* NaLiCuF6 (P312), (11-20) facet, 7.5 Å thick film: PBEsol (remark: doubtful: this method may have relaxed the cell to another structure than the given one) density of states within about 0.2 eV of the Fermi energy 0.521 states/eV per atom, spin polarisation of the electronic states near the Fermi level -53.10 %, highest spin moment of any atom 0.563 Bohr magnetons
* Mg2Ru2Sn (P4/mbm), (100) surface, 6.6 Å film: rev-vdW-DF2 density of states within about 0.2 eV of the Fermi energy 1.000 states/eV per atom
* WCo2Ni (I4/mmm), (100) facet, 3.6 Å thick film: PBEsol density of states within about 0.2 eV of the Fermi energy 1.799 states/eV per atom
* PrGeSi (Imma): HSE06 density of states within about 0.2 eV of the Fermi energy 0.359 states/eV per atom, spin polarisation of the electronic states near the Fermi level 7.28 %, highest spin moment of any atom 1.993 Bohr magnetons
* Ti2ZnAl3, thin (100)-oriented layer, ca. 8 Å thick, in the ordered crystal's own setting, outermost Al sites occupied by Ga: WC density of states within about 0.2 eV of the Fermi energy 0.635 states/eV per atom
* Nb5Pd2 (I4/mmm), (100) facet, 6.6 Å thick film: rev-vdW-DF2 density of states within about 0.2 eV of the Fermi energy 1.310 states/eV per atom
* LaRhNiSnSb (P4/nmm), (100) facet, 8.8 Å thick film: HSE12s+SOC (remark: doubtful) density of states within about 0.2 eV of the Fermi energy 0.357 states/eV per atom
* TiTe (P4/nmm): MS-B86bl density of states within about 0.2 eV of the Fermi energy 0.649 states/eV per atom, average Fermi velocity 2.346 10⁵ m/s
* ZrTa2C3 (C2/c), (010) facet, 9.6 Å thick film: PBEsol density of states within about 0.2 eV of the Fermi energy 0.378 states/eV per atom
* Rb2NbF2Br4 (C2/m), (110) facet, 11.9 Å thick film: PBEsol (remark: doubtful: a missing or small moment may come from starting with too little spin, or none) density of states within about 0.2 eV of the Fermi energy 0.523 states/eV per atom
* CaIn3Bi2 (C2/c), (001) surface, 8.9 Å film: r2SCAN (remark: doubtful: the cells may differ in a second way, such as a distortion that only some of them made, so their differences needn't come from the stated change) density of states within about 0.2 eV of the Fermi energy 0.281 states/eV per atom
* Ru2Si (C2/m), (001) facet, 5.4 Å thick film: PBEsol density of states within about 0.2 eV of the Fermi energy 1.099 states/eV per atom
* ScTiSi, thin (001)-oriented layer, thickness ≈ 7 Å, indices referred to the ordered cell: HSEsol density of states within about 0.2 eV of the Fermi energy 0.365 states/eV per atom
* Rb3NiO2, thin (100)-oriented layer, around 9 Å in thickness: PBEsol (remark: doubtful) density of states within about 0.2 eV of the Fermi energy 1.004 states/eV per atom, spin polarisation of the electronic states near the Fermi level -90.54 %
* PdNiSb (F-43m), (110) facet, 4.1 Å thick film: WC density of states within about 0.2 eV of the Fermi energy 0.838 states/eV per atom
* MgY3Ir2RhZn2 (Amm2), (010) facet, 6.2 Å thick film: r2SCAN+SOC density of states within about 0.2 eV of the Fermi energy 0.576 states/eV per atom